a shorted capacitor of wurtzite Al0.67Sc0.33N (0001) between Ir(111) electrodes, 8 cation planes thick, ordered alloy with zigzag chains of the rarer cation, fcc Ir strained to fit the film, abrupt single-domain model, polarized from bottom to top, with one N vacancy in the outermost layer at the bottom interface, one per 55 Å², neutral cell, planes counted from the interface that the polarization points away from; r2SCAN+rVV10 (remark: not checked against measurements); LDOS at E_F (cation plane 7): 0.0083 per eV per cation; LDOS at E_F (cation plane 8): 0.029 per eV per cation
Pt(111)/w-Al₀.₆₇Sc₀.₃₃N(0001)/Pt(111) capacitor in short circuit, 8 cation planes thick, ordered alloy with zigzag chains of the rarer cation, fcc Pt strained to fit the film, abrupt single-domain model, polarized from bottom to top, with one N vacancy in the layer of cation plane 7 from the bottom, one per 55 Å², neutral cell, planes counted from the interface that the polarization points away from; r2SCAN+rVV10 (remark: not checked against measurements); LDOS at E_F (cation plane 7): 0.0078 per eV per cation; LDOS at E_F (cation plane 8): 0.018 per eV per cation
ferroelectric Pca2_1 Hf₀.₅Zr₀.₅O₂(001) film sandwiched between Mo(110) electrodes under short-circuit conditions, 8 cation planes thick, ordered alloy, bcc Mo strained to fit the film, abrupt single-domain model, polarization counted from cubic fluorite, with Al in place of the metal of the electrode's first plane at its top interface, polarized away from the top interface, planes counted from the interface that the polarization points away from; r2SCAN+rVV10 (remark: not checked against measurements; an electrode reconstructed); LDOS at E_F (cation plane 7): 0.0080 per eV per cation; LDOS at E_F (cation plane 8): 0.16 per eV per cation
wurtzite Al₀.₈₆B₀.₁₄N(0001) film sandwiched between Ta-terminated TaN(111) electrodes under short-circuit conditions, 8 cation planes thick, ordered alloy with zigzag chains of the rarer cation, rock-salt TaN strained to fit the film, single domain, planes counted from the interface that the polarization points away from; r2SCAN+rVV10 (remark: not checked against measurements; an interface reacted); LDOS at E_F (cation plane 7): 0.0040 per eV per cation; LDOS at E_F (cation plane 8): 0.031 per eV per cation
a shorted capacitor of polar (Pca21) ZrO2 (001) between Pt(110) electrodes, 8 cation planes thick, fcc Pt strained to fit the film, abrupt single-domain model, polarization counted from cubic fluorite, polarized from bottom to top, with one O moved from the film's outermost layer into the electrode at the bottom interface, one per 80 Å², neutral cell, planes counted from the interface that the polarization points away from; r2SCAN+rVV10 (remark: not checked against measurements; the electrode is strained by up to 5.3%; an electrode reconstructed; the defect may be spread over several sites); LDOS at E_F (cation plane 7): 0.0028 per eV per cation; LDOS at E_F (cation plane 8): 0.033 per eV per cation
short-circuited metal-ferroelectric-metal capacitor with (001)-oriented Pca21 Hf₀.₅Zr₀.₅O₂ and RuAl(110) electrodes, 8 cation planes thick, ordered alloy, CsCl-type RuAl strained to fit the film, abrupt single-domain model, polarization counted from cubic fluorite, with 1/2 O added for each outermost cation at its top interface, polarized toward the top interface, planes counted from the interface that the polarization points away from; r2SCAN+rVV10 (remark: not checked against measurements); LDOS at E_F (cation plane 7): 0.0035 per eV per cation; LDOS at E_F (cation plane 8): 0.063 per eV per cation
shorted FeCAP made of (001)-oriented Pca21 ZrO₂ and (111)-oriented, titanium-terminated TiN electrodes, 10 cation planes thick, rock-salt TiN strained to fit the film, abrupt single-domain model, polarization counted from cubic fluorite, planes counted from the interface that the polarization points away from; r2SCAN+rVV10 (remark: not checked against measurements); LDOS at E_F (cation plane 7): 0.0079 per eV per cation; LDOS at E_F (cation plane 8): 0.078 per eV per cation; LDOS at E_F (cation plane 9): 0.11 per eV per cation; LDOS at E_F (cation plane 10): 0.34 per eV per cation
MFM capacitor at 0 V (ferroelectric: tetragonal P4mm PbZr₀.₅Ti₀.₅O₃ (001), both electrodes: Ir (001)), 17 cation planes thick, ending in PbO, ordered alloy, fcc Ir strained to fit the film, abrupt single-domain model, planes counted from the interface that the polarization points away from; r2SCAN+rVV10 (remark: not checked against measurements); LDOS at E_F (cation plane 7): 2.2e-05 per eV per cation; LDOS at E_F (cation plane 8): 1.3e-06 per eV per cation; LDOS at E_F (cation plane 9): 2.3e-06 per eV per cation; LDOS at E_F (cation plane 10): 2.6e-06 per eV per cation; LDOS at E_F (cation plane 11): 6.8e-06 per eV per cation; LDOS at E_F (cation plane 12): 4.5e-05 per eV per cation
WZ AlN(0001) between (0001)-oriented ruthenium plates with no voltage across them, 8 cation planes thick, hcp Ru strained to fit the film, abrupt single-domain model, with 1/3 N added for each outermost cation at its top interface, polarized away from the top interface, planes counted from the interface that the polarization points away from; r2SCAN+rVV10 (remark: not checked against measurements); LDOS at E_F (cation plane 7): 0.0036 per eV per cation; LDOS at E_F (cation plane 8): 0.013 per eV per cation
CoSi₂(001)/Pca2_1-Hf₀.₅Zr₀.₅O₂(001)/CoSi₂(001) junction in short circuit with Si termination of both electrodes, 8 cation planes thick, ordered alloy, fluorite-type CoSi2 strained to fit the film, abrupt single-domain model, polarization counted from cubic fluorite, with 1/2 F added for each outermost cation at its top interface, polarized away from the top interface, planes counted from the interface that the polarization points away from; r2SCAN+rVV10 (remark: not checked against measurements; the electrode is strained by up to 5.1%; an electrode reconstructed); LDOS at E_F (cation plane 7): 0.0053 per eV per cation; LDOS at E_F (cation plane 8): 0.17 per eV per cation
a shorted capacitor of wurtzite Al0.67Sc0.33N (0001) between Mo(110) electrodes, 8 cation planes thick, ordered alloy with zigzag chains of the rarer cation, bcc Mo strained to fit the film, abrupt single-domain model, polarized from bottom to top, with one N vacancy in the layer of cation plane 2 from the bottom, one per 83 Å², neutral cell, planes counted from the interface that the polarization points away from; r2SCAN+rVV10 (remark: not checked against measurements); LDOS at E_F (cation plane 7): 0.012 per eV per cation; LDOS at E_F (cation plane 8): 0.056 per eV per cation
shorted FeCAP made of (001)-oriented Pca21 HfO₂ and (0001)-oriented, zirconium-terminated ZrB₂ electrodes, 8 cation planes thick, AlB2-type ZrB2 strained to fit the film, abrupt single-domain model, polarization counted from cubic fluorite, planes counted from the interface that the polarization points away from; r2SCAN+rVV10 (remark: not checked against measurements); LDOS at E_F (cation plane 7): 0.032 per eV per cation; LDOS at E_F (cation plane 8): 0.23 per eV per cation
a shorted capacitor of wurtzite Al0.86B0.14N (0001) between N-ended WN(0001) electrodes, 8 cation planes thick, ordered alloy with zigzag chains of the rarer cation, NiAs-type WN strained to fit the film, abrupt single-domain model, planes counted from the interface that the polarization points away from; r2SCAN+rVV10 (remark: not checked against measurements; the electrode is strained by up to 5.5%; an electrode reconstructed); LDOS at E_F (cation plane 7): 0.0039 per eV per cation; LDOS at E_F (cation plane 8): 0.0040 per eV per cation
metal–ferroelectric–metal stack (P4mm PbTiO₃ (001) film, RuAl (001) electrodes with Ru termination, short-circuited), 16 cation planes thick, ending in TiO2 below and PbO above, CsCl-type RuAl strained to fit the film, abrupt single-domain model, polarized away from the top interface, planes counted from the interface that the polarization points away from; r2SCAN+rVV10 (remark: not checked against measurements; the electrode is strained by up to 8.0%); LDOS at E_F (cation plane 7): 0.00014 per eV per cation; LDOS at E_F (cation plane 8): 0.0089 per eV per cation; LDOS at E_F (cation plane 9): 0.00052 per eV per cation; LDOS at E_F (cation plane 10): 0.050 per eV per cation; LDOS at E_F (cation plane 11): 0.0016 per eV per cation; LDOS at E_F (cation plane 12): 0.17 per eV per cation